{"compound": "W2VS5Se", "system": "sheet", "method": "DFT-PBE", "mean distance to the nearest neighbour [Å]": 2.401, "height between the outermost atoms [Å]": 3.265, "lattice constant a [Å]": 3.208, "lattice constant b [Å]": 16.75, "mean distance from the V site to its 6 nearest neighbours [Å]": 2.409}
{"compound": "NbTe4W", "system": "freestanding sheet, in-plane strain: +3%, biaxial", "method": "DFT-PBE", "mean distance to the nearest neighbour [Å]": 2.771, "height between the outermost atoms [Å]": 3.710, "shortest distance from Te to its first shell of neighbours [Å]": 2.749, "longest distance from Te to its first shell of neighbours [Å]": 2.854}
{"compound": "Fe2MnNi2", "space_group": "P4/mmm", "system": "ε = -2.25% along [001], all other strain components zero", "method": "DFT-PBE", "remark": "doubtful", "mean distance to the nearest neighbour [Å]": 2.489, "shortest distance from Ni to its first shell of neighbours [Å]": 2.489, "longest distance from Ni to its first shell of neighbours [Å]": 2.501}
{"compound": "CsCl-type CuZr", "system": "+3% (111) biaxial strain, out-of-plane dimension fixed", "method": "DFT-PBE", "mean distance to the nearest neighbour [Å]": 2.832, "shortest distance from Zr to its first shell of neighbours [Å]": 2.832, "longest distance from Zr to its first shell of neighbours [Å]": 2.908}
{"compound": "AlAsIn7P7", "space_group": "Pm", "system": "+1.5% (001) biaxial strain, out-of-plane dimension fixed", "method": "DFT (r2SCAN)", "mean distance to the nearest neighbour [Å]": 2.532, "shortest distance from In to its first shell of neighbours [Å]": 2.547, "longest distance from In to its first shell of neighbours [Å]": 2.646}
{"compound": "Br6CrV", "system": "freestanding sheet", "method": "DFT-PBEsol", "mean distance to the nearest neighbour [Å]": 2.485, "height between the outermost atoms [Å]": 2.859, "lattice constant a [Å]": 6.331, "mean distance from the Br site to its 2 nearest neighbours [Å]": 2.493}
{"compound": "Al2N5Sc3", "space_group": "I4/mmm", "system": "[110], [001] shear strain component = +1.12%", "method": "DFT-PBEsol", "mean distance to the nearest neighbour [Å]": 2.112, "shortest distance from N to its first shell of neighbours [Å]": 2.087, "longest distance from N to its first shell of neighbours [Å]": 2.314}
{"compound": "BeGa2O4", "space_group": "P2_1/m", "system": "+3.6% (001) biaxial strain, out-of-plane dimension fixed", "method": "DFT-PBE", "mean distance to the nearest neighbour [Å]": 1.787, "shortest distance from Ga to its first shell of neighbours [Å]": 1.849, "longest distance from Ga to its first shell of neighbours [Å]": 1.940}
{"compound": "ScPb2TaO6", "space_group": "Amm2", "system": "+3.6% biaxial strain in the (010) plane, other dimensions held", "method": "DFT-PBEsol", "mean distance to the nearest neighbour [Å]": 2.043, "shortest distance from Sc to its first shell of neighbours [Å]": 2.018, "longest distance from Sc to its first shell of neighbours [Å]": 2.239}
{"compound": "InGa2N3", "space_group": "P63mc", "system": "+3% uniaxial strain along [11-20], other dimensions held", "method": "DFT (r2SCAN)", "mean distance to the nearest neighbour [Å]": 1.986, "shortest distance from Ga to its first shell of neighbours [Å]": 1.939, "longest distance from Ga to its first shell of neighbours [Å]": 2.035}
{"compound": "HfSe4Ti", "space_group": "C2/m", "system": "-2.25% (001) biaxial strain, out-of-plane dimension fixed", "method": "PBE+D3(BJ)", "mean distance to the nearest neighbour [Å]": 2.569, "shortest distance from Hf to its first shell of neighbours [Å]": 2.625, "longest distance from Hf to its first shell of neighbours [Å]": 2.632}
{"compound": "HgGeO3", "space_group": "R32", "system": "-3% biaxial strain in the (0001) plane, other dimensions held", "method": "DFT-PBEsol", "mean distance to the nearest neighbour [Å]": 1.956, "shortest distance from Hg to its first shell of neighbours [Å]": 2.147, "longest distance from Hg to its first shell of neighbours [Å]": 2.147}